First-principles data

Crystal & Symmetry & System & Method & Remark & Result \\
\hline
surface dissociation step SiI2* + * → SiI* + I* on Ni/Si-terminated NiSi(111) & - & - & harmonic transition-state theory on rev-vdW-DF2 & this method missed its lab check on barriers; the surface itself rearranges; a bond is so stretched that an adsorbate may be little more than its pieces; the saddle has no imaginary mode on a rigid slab; the barrier may be too low, as DFT didn't follow the whole path & log10(kf/s⁻¹) at 200 °C 11.8; log10(kf/s⁻¹) at 300 °C 11.8; log10(kf/s⁻¹) at 400 °C 11.9 \\
gaseous NsBu2⁺ & - & singlet, rearranged, cation of: di-sec-butylaminyl radical & ωB97X-D3(BJ) & - & zero-point energy EZP 6.908 eV \\
amorphous In-Ga-Zn oxide (In:Ga:Zn = 3:1:1) & - & O atom (bonded to 1 In, 1 Ga and 1 Zn; to 2 In and 2 Zn without the defect; 3.49 Å from the defect) at interstitial H (charge -1; as a hydroxyl; nearest metals Zn at 2.5 Å, Ga at 2.5 Å, Zn at 2.5 Å, In at 2.6 Å and In at 2.8 Å) & HSE06 on r²SCAN geometries & such values missed their lab check; a learned potential made the glass; it may ionize in a larger cell; metals trap two of the electrons, and in HSE06 such forms are almost never as stable as charge +1; includes a lasting rearrangement of the glass & oxygen-17 quadrupolar coupling C_Q 4.69 MHz \\
hydrogenated amorphous carbon with 36 atomic percent hydrogen (simulated as C96H54) & - & one N2 molecule & rev-vdW-DF2 on r²SCAN+rVV10 geometries & not checked against measurements; the glass is a bond-switching model; for the intact gas, which may also react with the glass & median permeation barrier over 5 cells (highest point on the lowest-barrier path through the glass, relative to the free gas) 1.87 eV; median percolation barrier for diffusion through 5 glass cells, each measured from its deepest site 1.80 eV \\
Cr single atom + V_S(top) in free-standing 1T-ZrS2 monolayer & - & where it lands from above, in a periodic sheet of 47 atoms & HSE06+rVV10 on r²SCAN+rVV10 geometries & - & HOMO energy referenced to vacuum at the atom-bearing face -5.14 eV; E_LUMO − E_vac (atom side) -4.67 eV \\
a-InGaZnO4 & - & O atom (bonded to 2 In and 1 Ga; 3.02 Å from the defect) at interstitial H (charge -1; as a hydroxyl; nearest metals Ga at 2.4 Å, Ga at 2.4 Å, Zn at 2.6 Å, Zn at 3.1 Å and Zn at 3.1 Å) & DFT-r2SCAN & not checked against measurements; a learned potential made the glass; metals trap two of the electrons, and in HSE06 such forms are almost never as stable as charge +1; includes a lasting rearrangement of the glass; without the cell's charged background, about 0.2 eV higher per unit of positive charge; with the core hole its sign may differ & O 1s binding energy shift without final-state effects, relative to the O average in the defect-free film 0.19 eV; O 1s BE shift (initial state only, same atom, defective minus pristine) -0.06 eV \\
reaction in which H2O2 in water oxidizes the germanium–tin bond of the GeSn model cluster GeF3-SnH3 & - & 3 further explicit waters, etchant at 1 mol/L, multistep oxidation & r²SCAN-D4/SMD//B3LYP-D4 & this method missed its lab check & effective activation Gibbs energy at 25 °C (maximum rise above the lowest preceding minimum, reactants and off-path minima included) 71.0 kJ/mol; per-bond log10 TST rate (rate in s⁻¹) for 1 M etchant at T = 25 °C 0.4 \\
Ru(0001) with its terrace covered by 1.0 Cl per nm² & - & etch step *Ru + *Cl → RuCl(g) (the Ru is an adatom, and takes Cl from the terrace), 1.01 nm² cell & r²SCAN+rVV10 & not checked against measurements; the open-shell product is less sure & ΔE_rxn including desorption of the products 5.62 eV; energy to desorb the gaseous product from its lowest-energy adsorbed form found 5.56 eV \\
Hg & P6/mmm & - & DFT-r2SCAN & the lattice has imaginary phonons at 295 K in one or more functionals & lattice constant a 5.437 Å; lattice parameter c 3.174 Å \\
WBr2 adsorbed on Si-terminated tetragonal WSi2(112) & - & - & optB88-vdW//rev-vdW-DF2 & the same calculation in rev-vdW-DF2 missed its lab check & energy of formation from W(s), HBr(g) and H2(g) -2.55 eV \\
the gas-phase dissociation HfCl2(NEt2)⁻ → HfCl2⁻ + NEt2 & - & - & ωB97M-V//ωB97X-D3(BJ) & not checked against measurements & reaction energy for dissociation at 0 K 3.51 eV \\
gaseous ZnEt(CF3) & - & name: ethyl(trifluoromethyl)zinc & ωB97X-D3(BJ) & - & Zn partial atomic charge (Hirshfeld) 0.54 e; Hirshfeld (stockholder) charge of the coordinated ethyl group -0.20 e; Hirshfeld (stockholder) charge of the trifluoromethyl moiety -0.34 e \\
layered hexagonal (held flat) Al0.83Sc0.17N with In on 2.08% of the cation sites & - & stress-free, one quasi-random Al39Sc8InN48 cell & r²SCAN+rVV10 & the same calculation in HSE06 missed its lab check & calculated E_gap (counting any defect levels) 2.62 eV \\
Hf0.5Zr0.5O2:Pb (Pca2₁, 9.38% cation-site substitution, 4.69% of O sites vacant for charge balance) & - & stress-free, one quasi-random Zr15Hf14Pb3O61 cell, single domain, axis 1 the long one and 3 along the polarization as counted from fluorite & DFT-PBEsol & not checked against measurements & stiffness matrix element C44 72 GPa; stiffness matrix element C55 65 GPa; stiffness matrix element C66 85 GPa \\
reaction Rh(C2H4)2Cp(g) + Al(CH3)3(g) + 20/17 H2(g) → RhAl(s) + 19/17 CpH(g) + 2 C2H4(g) + 41/17 CH4(g) & - & - & rev-vdW-DF2 & this method missed its lab check, putting depositions too far uphill & reaction energy (electronic) -3.13 eV; ΔG_rxn (200 °C, each gas at 1 bar) -4.38 eV; ΔG_rxn (300 °C, each gas at 1 bar) -4.66 eV; ΔG_rxn (400 °C, each gas at 1 bar) -4.93 eV \\
gaseous MoOF4 & - & name: tetrafluorooxomolybdenum & ωB97M-V//ωB97X-D3(BJ) & - & O(2p) character of the hole left by vertical ionisation 62 %; F(2p) character of the hole left by vertical ionisation 30 %; Mo(4d) character of the hole left by vertical ionisation 6 %; r.m.s. radius of the orbital that loses an electron on vertical ionisation 1.5 Å \\